Calculations on W2MoGe2Si4 in Cm (-1.5% uniaxial strain along [010]) with DFT (PBEsol) yield a maximum distance from Ge to its first-shell neighbors of 2.706 Å and an average lateral strain of 0.321 %.

With DFT (PBE), we obtain for GeWO5 in Pmma (+0.5% uniaxial strain along [100]) a maximum distance from Ge to its first-shell neighbors of 2.003 Å and an average lateral strain of -0.147 %.

With DFT (PBEsol), we obtain for C54 TiGe$_2$ in Fddd (under uniaxial strain of +0.75% in the [010] direction) a maximum distance from Ge to its first-shell neighbors of 2.892 Å and an average lateral strain of -0.064 %.

With DFT (PBEsol), we obtain for Ta2GeTe in Imm2 (-3% biaxial strain in the (010) plane) a maximum distance from Ge to its first-shell neighbors of 2.639 Å and an out-of-plane strain ε$_⊥$ for the (010) orientation of 3.243 %.

With DFT (PBE), we obtain for GeSi2O6 in C2 (+2.4% biaxial strain in the (001) plane) a maximum distance from Ge to its first-shell neighbors of 1.755 Å and an out-of-plane strain ε$_⊥$ for the (001) orientation of -0.904 %.

Calculations on Ge3 O8 Si1 in C2/m (under uniaxial strain of +2% in the [001] direction) with r2SCAN meta-GGA yield a maximum distance from Ge to its first-shell neighbors of 1.929 Å and an average lateral strain of -0.621 %.

Calculations on Si2GeSn in Cm (+0.5% biaxial strain in the (001) plane) with DFT (PBEsol) yield a maximum distance from Ge to its first-shell neighbors of 2.647 Å and an out-of-plane strain ε$_⊥$ for the (001) orientation of -0.191 %.

With DFT (PBE), we obtain for Ge1 O2 Si1 Sr6 in Pmma (+0.8% equibiaxial strain in (001)) a maximum distance from Ge to its first-shell neighbors of 3.335 Å and an out-of-plane strain ε$_⊥$ for the (001) orientation of -0.434 %.

Calculations on Ge1 N2 Sn1 in Ima2 (-1% equibiaxial strain in (001)) with DFT (PBE) yield a maximum distance from Ge to its first-shell neighbors of 1.913 Å and an out-of-plane strain ε$_⊥$ for the (001) orientation of 0.407 %.

With r2SCAN meta-GGA, we obtain for Ge5 Si3 in Pmm2 (+1.5% equibiaxial strain in (100)) a maximum distance from Ge to its first-shell neighbors of 2.473 Å and an out-of-plane strain ε$_⊥$ for the (100) orientation of -0.580 %.

With DFT (PBEsol), we obtain for Ge1 Li4 Mg1 O8 Si1 Zn1 in Pm (at p = 1.5 GPa) a maximum distance from Ge to its first-shell neighbors of 1.772 Å and a relative volume change of -1.596 %.

With DFT (PBEsol), we obtain for PtNiGeSi in Pm (+3% biaxial strain in the (100) plane) a maximum distance from Ge to its first-shell neighbors of 2.927 Å and an out-of-plane strain ε$_⊥$ for the (100) orientation of -2.671 %.

Calculations on CoNiGeSi in Pmn21 (+1.2% uniaxial strain along [010]) with DFT-LDA yield a maximum distance from Ge to its first-shell neighbors of 2.690 Å and an average lateral strain of -0.563 %.

Calculations on Sn3Ge4Te7 in C2/m (+1.5% biaxial strain in the (010) plane) with r2SCAN meta-GGA yield a maximum distance from Ge to its first-shell neighbors of 3.251 Å and an out-of-plane strain ε$_⊥$ for the (010) orientation of -0.732 %.

With DFT-LDA, we obtain for C1 Ge3 Si2 Ta2 in Cmm2 (at p = 8 GPa) a maximum distance from Ge to its first-shell neighbors of 2.892 Å and a relative volume change of -7.431 %.

With DFT (PBEsol), we obtain for Ge6 Si3 Sn1 in Cm (under uniaxial strain of -1.2% in the [100] direction) a maximum distance from Ge to its first-shell neighbors of 2.606 Å and an average lateral strain of 0.219 %.

With DFT (PBE), we obtain for Ge2 Se1 Sn1 Te2 in Imm2 (+3.6% equibiaxial strain in (001)) a maximum distance from Ge to its first-shell neighbors of 3.325 Å and an out-of-plane strain ε$_⊥$ for the (001) orientation of -2.325 %.

Calculations on Pt4GeSi3 in Pmc21 (-2% uniaxial strain along [010]) with r2SCAN meta-GGA yield a maximum distance from Ge to its first-shell neighbors of 2.946 Å and an average lateral strain of 0.706 %.

With DFT (PBEsol), we obtain for Ge1 O4 Te1 in Cmmm a maximum distance from Ge to its first-shell neighbors of 1.966 Å.

Calculations on Ge2STe in Cm (-0.75% biaxial strain in the (100) plane) with DFT-LDA yield a maximum distance from Ge to its first-shell neighbors of 3.076 Å and an out-of-plane strain ε$_⊥$ for the (100) orientation of 0.785 %.

With DFT (PBE), we obtain for Ge3 Ni4 Si1 in Pm (under uniaxial strain of +0.5% in the [100] direction) a maximum distance from Ge to its first-shell neighbors of 2.843 Å and an average lateral strain of -0.174 %.

With DFT (PBE), we obtain for Ge6 S1 Se2 Te3 in C2 (+1% equibiaxial strain in (001)) a maximum distance from Ge to its first-shell neighbors of 3.160 Å and an out-of-plane strain ε$_⊥$ for the (001) orientation of -0.702 %.

Calculations on Ge2 Pd1 Pt3 Si2 in Pm (under uniaxial strain of -0.8% in the [001] direction) with r2SCAN meta-GGA yield a maximum distance from Ge to its first-shell neighbors of 2.964 Å and an average lateral strain of 0.285 %.

With DFT (PBEsol), we obtain for Ge5 Si9 in Imm2 a maximum distance from Ge to its first-shell neighbors of 2.429 Å.